| formula | symmetry | theory | energy width ΔE of the transparent range above the lowest plasmon resonance [eV] | width of the photon-energy interval showing hyperbolic behaviour [eV] | C* | CIE 1976 lightness (L*) | colour coordinate a* | color coordinate b* |
|---|---|---|---|---|---|---|---|---|
| Mg13GeO12 | No. 129 | r2SCAN | 0.18 | 1.50 | 22 | 60 | -16 | -15 |
| Y3N2S | No. 164 | r2SCAN | 0.00 | 0.18 | 14 | 38 | 1 | -14 |
| Zr4Hf3Sc8CdN16 | No. 160 | r2SCAN | 0.46 | 0.00 | 55 | 44 | 55 | -3 |
| NdCa3O4 | No. 221 | r2SCAN | 3.12 | 0.00 | 102 | 66 | 25 | 99 |
| Hf3NdS6 | No. 63 | r2SCAN+rVV10 | 0.00 | 0.71 | 10 | 49 | 6 | -9 |
| ZnCuLi4Si2 | No. 122 | r2SCAN | 0.66 | 0.00 | 27 | 57 | -7 | -26 |